Relaxed structures from a DFT study of these cases:
- V on Si's site with added H near the interface of nitrided SiO2 on the polar faces of 4H-SiC
- V on Si's site near the interface of nitrided SiO2 on the polar faces of 4H-SiC

They can include metastable forms and reference structures, such as a clean host or a free molecule. Learned potentials proposed many of the starting structures, and made any amorphous part.

A periodic cell (C83H3N13O62Si121V, charge +2, net moment 1 μB), relaxed in r2SCAN:
283
Lattice="11.0972 0 0 -0.4268 11.089 0 -0.4669 -0.38 26.8402" pbc="T T T"
C 7.983 0.708 0.539
C 2.022 2.063 0.711
C 6.327 6.515 0.744
C 3.273 7.272 0.662
C 0.22 7.935 0.662
C 10.125 2.945 0.791
N 5.003 1.383 0.922
C 1.209 5.055 0.859
N 8.379 8.791 0.889
N 5.404 9.576 0.865
N 2.451 10.261 0.941
N 10.542 10.976 0.898
N 7.089 3.613 0.97
N 4.186 4.284 0.972
N 9.242 5.83 1.007
Si 7.105 10.022 1.242
Si 9.721 1.145 1.296
Si 6.679 1.906 1.342
Si 5.03 7.877 1.28
Si 1.996 8.582 1.332
Si 10.046 9.304 1.288
Si 1.574 0.338 1.352
Si 3.751 2.588 1.355
Si 0.758 3.33 1.418
Si 8.771 4.136 1.423
Si 5.833 4.774 1.433
Si 2.937 5.5 1.424
Si 8.05 7.085 1.403
Si 4.141 10.772 1.356
Si -0.163 6.241 1.46
C 1.578 0.381 3.247
C 9.683 1.136 3.207
C 6.708 1.86 3.239
C 4.987 7.774 3.189
C 1.997 8.495 3.217
C 10.129 9.237 3.204
C 7.128 10.031 3.179
C 4.143 10.738 3.247
C 3.711 2.594 3.256
C 0.743 3.336 3.289
C 8.828 4.091 3.294
C 5.851 4.83 3.3
C 2.879 5.564 3.291
C -0.122 6.289 3.312
C 7.973 7.059 3.277
Si 8.833 10.495 3.837
Si 6.276 0.147 3.875
Si 3.287 0.876 3.887
Si 0.296 1.61 3.877
Si 8.403 2.358 3.883
Si 5.423 3.092 3.895
Si 2.45 3.829 3.909
Si 10.543 4.561 3.916
Si 7.552 5.329 3.918
Si 4.579 6.063 3.902
Si 1.588 6.785 3.902
Si 9.688 7.539 3.901
Si 6.699 8.305 3.858
Si 3.712 9.018 3.865
Si 0.72 9.748 3.867
C 8.835 10.48 5.748
C 6.276 0.14 5.779
C 3.291 0.875 5.783
C 0.299 1.609 5.771
C 8.411 2.353 5.779
C 5.432 3.095 5.787
C 2.447 3.836 5.795
C 10.546 4.571 5.797
C 7.554 5.326 5.8
C 4.578 6.066 5.791
C 1.586 6.792 5.795
C 9.684 7.537 5.788
C 6.691 8.284 5.768
C 3.71 9.007 5.771
C 0.727 9.735 5.766
Si 1.583 0.373 6.379
Si 9.688 1.112 6.383
Si 6.707 1.861 6.414
Si 3.729 2.603 6.404
Si 0.734 3.338 6.397
Si 8.831 4.086 6.402
Si 5.851 4.825 6.42
Si 2.876 5.564 6.413
Si -0.129 6.303 6.406
Si 7.976 7.048 6.416
Si 4.993 7.783 6.417
Si 2.008 8.511 6.416
Si 10.115 9.256 6.402
Si 7.127 9.998 6.403
Si 4.143 10.731 6.407
C 1.584 0.369 8.268
C 9.687 1.108 8.269
C 6.706 1.864 8.307
C 3.735 2.606 8.289
C 0.731 3.342 8.283
C 8.825 4.092 8.277
C 5.846 4.824 8.311
C 2.877 5.565 8.295
C -0.135 6.311 8.285
C 7.979 7.048 8.311
C 4.991 7.781 8.311
C 2.004 8.513 8.321
C 10.119 9.26 8.302
C 7.126 9.997 8.302
C 4.141 10.731 8.311
Si -0.121 -0.104 8.903
Si 7.985 0.63 8.934
Si 5 1.369 8.941
Si 2.032 2.091 8.854
Si 10.088 2.843 8.862
Si 7.13 3.596 8.938
Si 1.163 5.1 8.889
Si 9.266 5.807 8.933
Si 6.272 6.548 8.948
Si 8.41 8.773 8.941
Si 5.42 9.495 8.95
Si 2.432 10.238 8.93
Si 4.144 4.331 8.95
Si 3.289 7.281 8.96
Si 0.291 8.021 8.95
C 2.054 2.094 10.724
C 10.082 2.842 10.713
C -0.127 -0.1 10.817
C 7.992 0.634 10.835
C 5 1.369 10.839
C 7.138 3.6 10.834
C 1.165 5.11 10.753
C 9.271 5.804 10.837
C 6.274 6.548 10.844
C 8.417 8.783 10.838
C 4.145 4.328 10.863
C 3.28 7.273 10.869
C 0.279 8.014 10.861
C 5.414 9.487 10.854
C 2.435 10.218 10.856
Si 0.713 3.352 11.158
Si 8.859 4.072 11.448
V 1.589 0.414 11.528
Si 9.699 1.166 11.456
Si 6.708 1.881 11.458
Si 3.731 2.604 11.492
Si 5.868 4.825 11.493
Si 2.844 5.54 11.506
Si -0.127 6.273 11.502
Si 7.989 7.046 11.451
Si 4.988 7.752 11.51
Si 1.975 8.474 11.513
Si 10.119 9.259 11.501
Si 7.123 10.002 11.473
Si 4.163 10.74 11.492
C 0.747 3.316 12.882
C 9.73 1.169 13.344
C 6.691 1.884 13.323
C 8 7.057 13.312
C 3.697 2.606 13.392
C 8.906 4.048 13.364
C 5.908 4.831 13.402
C 2.829 5.499 13.437
C 4.972 7.721 13.427
C 1.972 8.478 13.386
C 10.118 9.307 13.399
C 7.117 10.008 13.355
C 4.146 10.711 13.373
C -0.124 6.249 13.451
C 1.601 0.406 13.565
Si 0.355 1.838 13.923
Si 8.41 2.36 13.947
Si 2.221 3.735 13.906
Si -0.372 4.383 13.912
Si 7.665 5.33 13.942
Si 6.269 0.161 13.975
Si 5.436 3.131 14.018
Si 9.675 7.576 13.981
Si 6.703 8.261 13.992
Si 3.69 8.977 13.952
Si 8.808 10.55 13.966
Si 3.357 0.887 14.052
Si 4.557 5.961 14.075
Si 1.571 6.723 14.107
Si 0.72 9.717 14.11
C 0.741 3.306 15.203
H 6.713 8.257 15.472
O 8.408 2.191 15.581
O 7.955 5.448 15.552
O 3.486 8.942 15.57
O 8.572 10.741 15.595
N 6.321 0.413 15.711
O 3.664 0.972 15.665
O 4.555 5.678 15.709
N 9.504 7.772 15.686
N 5.394 3.109 15.77
N 0.739 9.409 15.844
N 1.641 6.786 15.876
Si 7.944 0.755 16.224
Si 5.085 1.473 16.331
H 0.72 3.272 16.291
Si 2.143 8.424 16.327
Si 8.992 6.311 16.453
O 10.369 5.435 16.694
Si -0.626 8.767 16.729
Si 5.02 4.502 16.759
Si 0.618 6.243 17.197
O 6.133 5.179 17.73
O 0.034 7.671 17.739
O 7.934 0.872 17.797
O 3.917 3.931 17.839
O 8.239 6.762 17.776
O 2.608 8.398 17.845
O 9.755 9.684 17.847
O 4.935 1.531 17.941
Si 6.884 6.353 18.55
O 1.167 5.642 18.617
O 5.97 7.683 18.697
O 0.292 0.641 18.833
Si 4.003 2.596 18.776
O 2.528 1.978 18.973
Si 10.016 10.468 19.237
Si 7.63 0.388 19.305
O 6.035 10.345 19.339
Si 2.482 8.844 19.383
O 2.083 10.41 19.374
Si 1.733 0.73 19.577
O 9.012 -0.24 19.815
Si 5.548 8.839 19.755
O 7.441 5.817 19.96
Si 0.692 6.366 20.036
O 3.959 8.772 20.017
O 10.152 6.215 20.128
O 1.443 7.823 20.108
O 7.416 1.74 20.159
O 4.629 2.832 20.236
O -0.37 9.795 20.568
Si 8.815 5.525 20.768
O 8.935 3.899 20.885
O 1.43 0.85 21.179
O 6.246 8.444 21.153
Si 7.928 2.715 21.361
O 1.207 5.63 21.393
Si 5.135 2.623 21.752
Si 0.215 10.662 21.833
O 6.556 3.383 21.931
O 5.425 1.072 22.152
O 8.591 6.151 22.236
O 7.586 10.439 22.175
O 8.666 1.843 22.516
Si 6.604 9.211 22.511
O 10.532 0.034 22.78
O 3.995 3.128 22.769
O 1.264 9.891 22.805
Si 8.98 0.33 23.005
Si 1.31 5.774 22.989
O 5.298 9.803 23.252
O 2.368 6.917 23.435
Si 5.272 0.235 23.527
Si 7.739 6.629 23.497
O 7.335 8.177 23.474
O 1.837 4.376 23.576
O 6.41 5.715 23.677
O -0.077 6.141 23.732
O 3.716 0.221 23.887
Si 3.194 3.662 24.049
Si 2.03 10.356 24.159
O 8.637 0.02 24.58
O 4.591 7.32 24.735
O 6.137 0.867 24.771
O 4.204 4.686 24.803
Si 5.305 5.861 24.827
O 8.649 6.558 24.822
Si 2.997 7.535 24.771
O 2.554 9.054 24.951
O 1.499 0.128 25.133
O 2.657 2.534 25.083
Si 10.134 6.052 25.073
O -0.054 2.167 25.204
O 8.26 2.382 25.349
Si 7.598 0.874 25.494
O 9.986 4.479 25.465
Si 1.423 1.655 25.668
Si 9.73 2.916 25.805
O 2.524 6.697 26.121
O -0.266 7.163 26.113
O 6.14 5.872 26.215
H 0.789 4.675 26.609

A periodic cell (C83H3N13O62Si121V, charge -1, net moment 2 μB), relaxed in r2SCAN:
283
Lattice="11.0972 0 0 -0.4268 11.089 0 -0.4669 -0.38 26.8402" pbc="T T T"
C 7.975 0.699 0.536
C 2.015 2.057 0.714
C 3.276 7.286 0.697
C 0.199 7.945 0.688
C 10.118 2.938 0.795
C 6.33 6.516 0.759
N 4.991 1.376 0.918
C 1.203 5.056 0.864
N 8.363 8.782 0.883
N 5.392 9.562 0.862
N 2.436 10.246 0.938
N 10.531 10.967 0.893
N 7.082 3.609 0.967
N 4.18 4.284 0.972
N 9.24 5.823 1.003
Si 9.718 1.132 1.309
Si 6.668 1.902 1.347
Si 5.015 7.85 1.288
Si 1.982 8.547 1.337
Si 10.034 9.284 1.298
Si 7.091 10.002 1.253
Si 1.563 0.321 1.363
Si 3.745 2.588 1.367
Si 0.752 3.331 1.43
Si 8.765 4.136 1.433
Si 5.829 4.777 1.439
Si 2.931 5.513 1.433
Si 8.039 7.074 1.41
Si 4.125 10.755 1.362
Si -0.169 6.248 1.471
C 1.563 0.376 3.246
C 9.67 1.131 3.208
C 6.697 1.855 3.233
C 4.979 7.769 3.2
C 1.98 8.492 3.229
C 10.112 9.232 3.207
C 7.115 10.025 3.177
C 4.128 10.731 3.243
C 3.697 2.591 3.257
C 0.731 3.333 3.293
C 8.819 4.088 3.296
C 5.841 4.83 3.302
C 2.867 5.561 3.296
C -0.13 6.284 3.318
C 7.97 7.054 3.28
Si 8.823 10.483 3.842
Si 6.263 0.138 3.873
Si 3.272 0.868 3.892
Si 0.286 1.604 3.889
Si 8.393 2.352 3.886
Si 5.412 3.089 3.896
Si 2.437 3.829 3.923
Si 10.534 4.561 3.932
Si 7.543 5.326 3.927
Si 4.563 6.059 3.917
Si 1.577 6.782 3.919
Si 9.681 7.531 3.915
Si 6.687 8.293 3.861
Si 3.697 9.004 3.866
Si 0.708 9.735 3.874
C 8.82 10.474 5.739
C 6.263 0.136 5.767
C 3.274 0.872 5.779
C 0.283 1.608 5.776
C 8.396 2.352 5.771
C 5.416 3.094 5.776
C 2.427 3.834 5.804
C 10.534 4.569 5.808
C 7.542 5.321 5.803
C 4.552 6.059 5.806
C 1.573 6.786 5.807
C 9.681 7.523 5.801
C 6.681 8.276 5.763
C 3.697 9.003 5.766
C 0.711 9.732 5.761
Si 1.563 0.365 6.399
Si 9.67 1.107 6.385
Si 6.69 1.86 6.404
Si 3.714 2.6 6.409
Si 0.715 3.337 6.428
Si 8.82 4.081 6.415
Si 5.833 4.823 6.423
Si -0.13 6.292 6.448
Si 7.967 7.046 6.421
Si 4.978 7.783 6.418
Si 1.993 8.513 6.422
Si 10.102 9.252 6.404
Si 7.113 9.994 6.398
Si 4.127 10.73 6.407
Si 2.843 5.557 6.454
C 9.658 1.099 8.247
C 1.561 0.358 8.266
C 6.685 1.867 8.282
C 3.721 2.611 8.273
C 0.709 3.328 8.306
C 8.818 4.087 8.288
C 5.828 4.827 8.303
C -0.123 6.292 8.341
C 7.968 7.044 8.308
C 4.977 7.781 8.303
C 1.993 8.515 8.306
C 10.1 9.252 8.281
C 7.109 9.988 8.284
C 4.128 10.732 8.291
C 2.833 5.556 8.35
Si -0.151 -0.111 8.927
Si 7.952 0.625 8.912
Si 4.978 1.37 8.924
Si 2.017 2.079 8.875
Si 10.081 2.814 8.876
Si 7.11 3.595 8.921
Si 9.26 5.811 8.942
Si 6.259 6.552 8.942
Si 0.283 8.04 8.949
Si 8.4 8.774 8.938
Si 5.402 9.503 8.945
Si 4.126 4.331 8.959
Si 1.133 5.034 9.038
Si 3.272 7.293 8.961
Si 2.42 10.24 8.962
C 2.107 2.083 10.667
C 9.997 2.752 10.712
C 10.84 -0.103 10.78
C 7.884 0.616 10.796
C 4.981 1.382 10.811
C 7.116 3.611 10.804
C 9.279 5.82 10.837
C 6.268 6.561 10.837
C 0.272 8.106 10.843
C 8.394 8.775 10.835
C 5.413 9.499 10.846
C 2.49 10.179 10.82
C 4.141 4.358 10.862
C 3.306 7.323 10.853
C 1.177 5.224 10.994
Si 9.575 1.072 11.388
Si 6.663 1.887 11.423
Si 3.694 2.606 11.417
Si 8.85 4.063 11.387
Si 7.979 7.057 11.439
Si 7.093 9.997 11.45
Si 0.591 2.648 11.451
Si 5.857 4.841 11.468
Si 2.908 5.649 11.507
Si -0.137 6.427 11.502
Si 4.993 7.789 11.491
Si 1.992 8.537 11.486
Si 10.092 9.324 11.471
Si 4.125 10.745 11.459
V 1.568 0.381 11.648
C 0.921 4.221 12.159
C 9.622 1.137 13.281
C 6.664 1.921 13.3
C 3.644 2.634 13.323
C 8.906 4.073 13.273
C 7.987 7.082 13.31
C 7.09 10.025 13.345
C 5.907 4.862 13.384
C 2.897 5.614 13.435
C -0.152 6.397 13.442
C 4.975 7.771 13.421
C 1.966 8.514 13.391
C 10.096 9.346 13.411
C 4.121 10.757 13.374
Si -0.361 4.533 13.547
Si 0.32 1.65 13.616
Si 2.213 3.874 13.555
C 1.592 0.357 13.795
Si 6.248 0.194 13.945
Si 8.406 2.387 13.895
Si 7.675 5.342 13.895
Si 3.677 9.025 13.944
Si 8.776 10.559 13.949
Si 5.392 3.164 13.962
Si 9.649 7.638 13.98
Si 6.69 8.293 13.977
Si 3.3 0.921 14.079
Si 4.591 6.026 14.072
Si 1.578 6.778 14.081
Si 0.706 9.731 14.157
C 0.683 3.313 14.548
O 8.426 2.23 15.543
O 7.979 5.405 15.516
H 6.713 8.28 15.46
H 0.635 3.209 15.63
O 3.481 8.955 15.576
O 8.571 10.756 15.594
N 6.338 0.454 15.695
O 3.694 1.041 15.686
N 5.396 3.154 15.732
O 4.61 5.746 15.719
N 9.489 7.745 15.704
N 1.659 6.766 15.877
N 0.722 9.353 15.896
Si 7.961 0.796 16.181
Si 5.12 1.523 16.304
Si 2.144 8.407 16.316
Si 9.034 6.243 16.41
Si 5.028 4.527 16.724
O 10.42 5.373 16.652
Si -0.633 8.709 16.752
Si 0.638 6.21 17.178
O 6.137 5.153 17.745
O 7.965 0.917 17.767
O 3.915 3.954 17.816
O 8.308 6.636 17.775
O 0.01 7.603 17.77
O 2.607 8.373 17.844
O 5.004 1.586 17.93
O 9.733 9.621 17.88
Si 6.926 6.32 18.525
O 1.181 5.615 18.62
Si 4.031 2.62 18.745
O 6.057 7.687 18.652
O 0.355 0.583 18.78
O 2.573 1.952 18.947
Si 10.035 10.456 19.22
Si 7.66 0.418 19.261
O 6.092 10.343 19.305
Si 2.521 8.817 19.374
O 2.145 10.389 19.419
Si 1.778 0.705 19.551
Si 5.607 8.832 19.708
O 9.058 -0.158 19.801
O 7.44 5.815 19.968
Si 0.703 6.357 20.023
O 4.019 8.736 19.971
O 7.404 1.75 20.141
O 10.16 6.211 20.137
O 1.477 7.809 20.115
O 4.622 2.865 20.225
O -0.366 9.796 20.569
Si 8.819 5.523 20.766
O 8.937 3.893 20.879
O 1.43 0.861 21.145
O 6.292 8.442 21.115
Si 7.92 2.714 21.348
O 1.201 5.629 21.395
Si 5.126 2.636 21.739
Si 0.224 10.678 21.82
O 6.552 3.39 21.92
O 5.426 1.084 22.13
O 8.584 6.138 22.235
O 7.626 10.42 22.154
O 8.65 1.836 22.502
Si 6.627 9.204 22.482
O 10.546 0.064 22.768
O 3.986 3.126 22.76
O 1.274 9.911 22.79
Si 8.987 0.331 23
Si 1.29 5.776 22.997
O 5.312 9.811 23.195
O 2.339 6.922 23.441
Si 5.284 0.236 23.503
Si 7.729 6.612 23.498
O 7.33 8.164 23.456
O 1.829 4.373 23.564
O 6.396 5.706 23.667
O -0.102 6.122 23.731
O 3.728 0.222 23.86
Si 3.185 3.662 24.047
Si 2.041 10.361 24.152
O 8.637 0.008 24.566
O 6.152 0.853 24.745
O 4.584 7.319 24.679
O 4.2 4.681 24.786
Si 5.295 5.866 24.83
O 8.633 6.54 24.816
Si 2.987 7.523 24.787
O 2.572 9.059 24.925
O 1.508 0.135 25.114
O 2.649 2.529 25.07
Si 10.123 6.048 25.096
O -0.058 2.158 25.204
O 8.265 2.361 25.339
Si 7.603 0.856 25.504
O 9.972 4.464 25.451
Si 1.419 1.652 25.682
Si 9.728 2.907 25.82
O 2.526 6.7 26.115
O -0.288 7.141 26.116
O 6.126 5.877 26.206
H 0.783 4.683 26.614

A periodic cell (C83H3N13O62Si121V, charge +1), relaxed in HSE06:
283
Lattice="11.0972 0 0 -0.4268 11.089 0 -0.4669 -0.38 26.8402" pbc="T T T"
C 7.989 0.702 0.559
C 2.03 2.062 0.729
C 3.287 7.293 0.702
C 0.204 7.946 0.691
C 10.13 2.94 0.818
C 6.337 6.518 0.763
N 5.007 1.378 0.948
C 1.214 5.061 0.884
N 8.373 8.788 0.91
N 5.405 9.568 0.891
N 10.544 10.971 0.919
N 7.095 3.609 0.995
N 4.194 4.286 0.997
N 9.247 5.825 1.032
N 2.45 10.251 0.964
Si 9.729 1.135 1.321
Si 5.026 7.855 1.297
Si 1.991 8.551 1.342
Si 10.045 9.289 1.307
Si 7.103 10.01 1.269
Si 1.577 0.326 1.371
Si 6.683 1.903 1.364
Si 3.76 2.59 1.377
Si 0.766 3.333 1.437
Si 8.775 4.137 1.447
Si 2.946 5.519 1.439
Si 8.045 7.078 1.417
Si 4.139 10.759 1.378
Si 5.842 4.78 1.45
Si -0.161 6.251 1.48
C 9.682 1.135 3.227
C 4.992 7.775 3.213
C 1.991 8.498 3.241
C 10.124 9.239 3.222
C 7.128 10.031 3.2
C 1.577 0.38 3.263
C 6.71 1.857 3.257
C 3.713 2.593 3.274
C 0.746 3.336 3.306
C 8.83 4.089 3.315
C 5.855 4.831 3.318
C 2.882 5.567 3.309
C -0.121 6.29 3.333
C 7.976 7.059 3.293
C 4.141 10.734 3.266
Si 8.836 10.487 3.85
Si 6.276 0.142 3.885
Si 3.287 0.871 3.895
Si 0.298 1.607 3.886
Si 8.406 2.354 3.895
Si 5.427 3.091 3.904
Si 2.453 3.832 3.917
Si 10.546 4.563 3.927
Si 7.555 5.331 3.929
Si 4.583 6.066 3.913
Si 1.59 6.788 3.913
Si 9.687 7.54 3.91
Si 6.697 8.3 3.867
Si 3.708 9.007 3.869
Si 0.721 9.739 3.875
C 6.275 0.14 5.79
C 3.29 0.876 5.792
C 0.297 1.61 5.781
C 8.41 2.353 5.791
C 5.432 3.096 5.796
C 2.446 3.836 5.804
C 10.546 4.571 5.809
C 7.555 5.327 5.811
C 4.579 6.066 5.802
C 1.586 6.792 5.806
C 9.685 7.538 5.8
C 6.692 8.285 5.779
C 3.709 9.005 5.781
C 0.725 9.736 5.776
C 8.834 10.481 5.76
Si 1.58 0.372 6.377
Si 9.686 1.111 6.385
Si 6.706 1.861 6.415
Si 3.728 2.603 6.403
Si 0.733 3.339 6.398
Si 8.83 4.087 6.403
Si 5.85 4.827 6.421
Si 2.876 5.566 6.413
Si -0.13 6.306 6.406
Si 7.976 7.052 6.417
Si 4.993 7.786 6.417
Si 2.006 8.514 6.415
Si 10.114 9.258 6.403
Si 7.126 10 6.405
Si 4.141 10.73 6.406
C 1.582 0.369 8.267
C 9.686 1.107 8.272
C 6.705 1.865 8.309
C 3.734 2.606 8.291
C 0.731 3.342 8.289
C 8.824 4.093 8.279
C 5.845 4.824 8.314
C 2.877 5.566 8.297
C -0.136 6.312 8.287
C 7.979 7.048 8.315
C 4.99 7.781 8.314
C 2.003 8.514 8.324
C 10.117 9.261 8.306
C 7.124 9.997 8.305
C 4.139 10.731 8.313
Si 2.032 2.089 8.845
Si -0.122 -0.104 8.896
Si 7.984 0.63 8.929
Si 4.999 1.37 8.934
Si 10.085 2.843 8.855
Si 7.128 3.597 8.932
Si 4.143 4.332 8.945
Si 1.162 5.102 8.882
Si 9.265 5.808 8.928
Si 6.27 6.549 8.942
Si 0.289 8.021 8.945
Si 8.409 8.774 8.936
Si 5.419 9.496 8.944
Si 2.429 10.238 8.921
Si 3.288 7.282 8.953
C 2.053 2.084 10.719
C 10.077 2.841 10.706
C 1.164 5.111 10.746
C -0.12 -0.098 10.816
C 7.991 0.634 10.83
C 4.998 1.369 10.833
C 7.136 3.601 10.828
C 9.269 5.804 10.832
C 6.272 6.548 10.84
C 8.414 8.785 10.833
C 5.409 9.486 10.849
C 4.142 4.329 10.858
C 3.277 7.273 10.864
C 0.276 8.012 10.856
C 2.426 10.223 10.853
Si 0.711 3.351 11.135
Si 9.697 1.167 11.444
Si 6.707 1.881 11.444
Si 8.857 4.072 11.436
Si 7.987 7.047 11.437
V 1.588 0.412 11.509
Si 3.73 2.604 11.479
Si 5.866 4.825 11.482
Si 2.841 5.54 11.495
Si -0.128 6.271 11.491
Si 4.985 7.751 11.498
Si 1.971 8.472 11.5
Si 10.116 9.257 11.488
Si 7.12 10.002 11.459
Si 4.161 10.74 11.478
C 0.742 3.318 12.858
C 9.728 1.17 13.332
C 6.686 1.885 13.31
C 7.998 7.058 13.298
C 7.111 10.008 13.341
C 3.692 2.609 13.378
C 8.905 4.048 13.351
C 5.908 4.831 13.392
C 2.824 5.497 13.426
C -0.128 6.248 13.439
C 4.968 7.719 13.416
C 1.967 8.476 13.374
C 10.113 9.308 13.387
C 4.142 10.71 13.359
C 1.597 0.407 13.535
Si 0.352 1.841 13.895
Si 8.406 2.359 13.928
Si 2.215 3.734 13.882
Si -0.374 4.382 13.889
Si 7.667 5.332 13.924
Si 3.685 8.975 13.935
Si 8.801 10.551 13.948
Si 6.264 0.163 13.955
Si 3.354 0.888 14.027
Si 5.431 3.131 14.001
Si 9.674 7.575 13.963
Si 6.7 8.261 13.972
Si 4.553 5.957 14.06
Si 1.566 6.722 14.093
Si 0.716 9.717 14.086
C 0.736 3.303 15.171
O 7.966 5.452 15.531
H 6.714 8.259 15.451
O 3.658 0.974 15.64
O 8.401 2.19 15.562
O 3.478 8.937 15.551
O 8.558 10.743 15.576
N 6.311 0.418 15.69
O 4.546 5.667 15.693
N 9.505 7.775 15.669
N 5.385 3.108 15.754
N 0.735 9.411 15.818
N 1.633 6.786 15.863
Si 7.932 0.758 16.199
Si 5.074 1.474 16.306
H 0.715 3.268 16.258
Si 2.131 8.426 16.3
Si 8.994 6.316 16.434
Si 5.018 4.498 16.744
O 10.367 5.44 16.684
Si -0.622 8.769 16.707
Si 0.612 6.249 17.187
O 6.13 5.184 17.707
O 8.23 6.766 17.749
O 0.029 7.675 17.719
O 7.92 0.872 17.772
O 3.929 3.928 17.838
O 2.587 8.42 17.82
O 9.784 9.695 17.828
O 4.921 1.526 17.915
Si 6.885 6.351 18.532
O 1.156 5.65 18.61
O 5.972 7.677 18.696
O 0.284 0.656 18.826
Si 4.001 2.586 18.763
O 2.522 1.977 18.948
Si 10.02 10.476 19.224
Si 7.624 0.378 19.275
O 6.03 10.338 19.307
Si 2.468 8.851 19.36
O 2.07 10.415 19.369
Si 1.726 0.737 19.567
Si 5.539 8.84 19.74
O 9.002 -0.26 19.774
O 7.449 5.806 19.932
Si 0.684 6.37 20.034
O 3.95 8.772 19.979
O 7.417 1.721 20.138
O 10.147 6.202 20.122
O 1.43 7.831 20.082
O 4.614 2.792 20.23
O -0.371 9.827 20.566
Si 8.811 5.505 20.756
O 8.927 3.878 20.853
O 6.222 8.466 21.144
O 1.427 0.873 21.164
Si 7.917 2.701 21.338
O 1.195 5.662 21.4
Si 5.128 2.612 21.75
Si 0.215 10.693 21.833
O 6.546 3.382 21.889
O 5.441 1.076 22.173
O 8.573 6.108 22.224
O 7.621 10.416 22.162
O 8.639 1.835 22.502
Si 6.62 9.207 22.505
O 10.532 0.072 22.772
O 3.994 3.122 22.762
O 1.264 9.93 22.803
Si 8.975 0.333 23.005
Si 1.297 5.777 23.005
O 5.338 9.817 23.264
O 7.35 8.15 23.434
Si 5.291 0.237 23.548
O 1.842 4.367 23.538
Si 7.736 6.599 23.493
O 2.343 6.916 23.46
O 6.402 5.704 23.686
O -0.089 6.112 23.753
O 3.733 0.213 23.887
Si 3.191 3.665 24.041
Si 2.038 10.363 24.165
O 8.625 0.018 24.571
O 4.585 7.32 24.696
O 6.146 0.867 24.793
O 4.199 4.686 24.786
Si 5.294 5.867 24.837
O 8.643 6.535 24.808
Si 2.99 7.526 24.798
O 2.555 9.055 24.934
O 1.516 0.142 25.136
O 2.651 2.545 25.078
Si 10.128 6.05 25.107
O -0.046 2.171 25.232
O 8.278 2.365 25.369
Si 7.608 0.866 25.518
O 9.98 4.474 25.493
Si 1.431 1.661 25.688
Si 9.738 2.914 25.838
O 2.54 6.718 26.142
O -0.297 7.139 26.143
O 6.109 5.875 26.227
H 0.787 4.687 26.635
